When Ti on the Zr site in monoclinic zirconia (charge -1, spin 1/2, about C1 symmetry, nucleus: O with 2 Zr at 2.01 to 2.12 Å and 1 Ti at 2.05 Å, 2.05 Å from the atom with the most spin) is calculated with HSE06, the oxygen-17 hyperfine interaction tensor eigenvalue closest to zero is 0.51 MHz, the ¹⁷O principal hyperfine coupling constant (middle by magnitude) is 5.98 MHz, the largest-magnitude principal value of the ¹⁷O hyperfine tensor is 6.78 MHz and the core correction A1c to the ¹⁷O Fermi-contact hyperfine coupling is 0.13 MHz. We ran LDA on r2SCAN+rVV10 geometries on a free-standing (010) film of 6 cation layers cut from polar orthorhombic (Pca21) ZrO2 (polar axis c, 2×1 cell, bare, doped with 1 Sr for Zr and 1 O vacancy per 54 Å² cell, dopants in the second cation layer) (remark: not checked against measurements) and found that its dissolution energy of rocksalt SrO with displaced host cations forming monoclinic ZrO₂ is 0.049 eV per Sr and its doping-induced shift of the dopant-side vacuum level relative to the far-side vacuum level is -0.74 eV.